DFT results

At the rSCAN level, SnPbGe3Si (Cm) (Cm order with 71% unlike pairs) shows a near-Fermi-level density of states (DOS, window half-width ≈ 0.4 eV) of 0.062 states/eV per atom.

At the rev-vdW-DF2 level, HgSn2Zn3O6 (P4mm) shows a near-Fermi-level density of states (DOS, window half-width ≈ 0.4 eV) of 0.207 states/eV per atom.